DFT (r2SCAN) gives Y₂SeOF₂ (space group No. 99) an average high-frequency dielectric constant of 4.712 and a static refractive index n(0) averaged over directions of 2.171.
DFT (r2SCAN) predicts that SrLaAuSTe₂ (space group No. 63) (remark: doubtful) has an average high-frequency dielectric constant of 8.372 and a static refractive index n(0) averaged over directions of 2.893.
DFT (PBEsol) predicts that Ba₂CaTa₂O₈ (space group No. 166) has an average high-frequency dielectric constant of 3.765, a static refractive index n(0) averaged over directions of 1.940 and an extraordinary minus ordinary refractive index of 0.062.
DFT (r2SCAN) predicts that CsRbTl₂Hg₂S₄ (space group No. 3) ((001) in-plane biaxial strain of +1%) has an average high-frequency dielectric constant of 4.560 and a static refractive index n(0) averaged over directions of 2.135.
GAM predicts that KClF2 (space group R-3m) has an average high-frequency dielectric constant of 2.060, a static refractive index n(0) averaged over directions of 1.435 and an extraordinary minus ordinary refractive index of 0.266.
DFT (PBEsol) gives Na2Li2BaP2 (space group R-3m) (remark: doubtful) an average high-frequency dielectric constant of 8.130 and a static refractive index n(0) averaged over directions of 2.851.
r²SCAN+D3(BJ)-ATM gives NaBi₂TaO₆ (space group No. 146) ((101̄0) in-plane biaxial strain of -1.5%) an average high-frequency dielectric constant of 5.114 and a static refractive index n(0) averaged over directions of 2.261.
DFT (r2SCAN) gives Mg₃ZnSTe₃ (space group No. 25) an average high-frequency dielectric constant of 5.336 and a static refractive index n(0) averaged over directions of 2.310.
DFT (PBEsol) predicts that Fr₂KLuI₆ (space group No. 225) has an average high-frequency dielectric constant of 3.499, a static refractive index n(0) averaged over directions of 1.871 and an extraordinary minus ordinary refractive index of 0.000.
DFT (PBEsol) gives Cs₂GeF₄Br₂ (space group No. 139) an average high-frequency dielectric constant of 2.367, a static refractive index n(0) averaged over directions of 1.538 and an extraordinary minus ordinary refractive index of 0.055.
DFT (PBEsol) predicts that magnesium ditelluride (space group No. 58) (remark: doubtful) has an average high-frequency dielectric constant of 11.07 and a static refractive index n(0) averaged over directions of 3.327.
r²SCAN+D4 predicts that Be₂Zn₂SeTe₃ (space group No. 8) has an average high-frequency dielectric constant of 7.102 and a static refractive index n(0) averaged over directions of 2.665.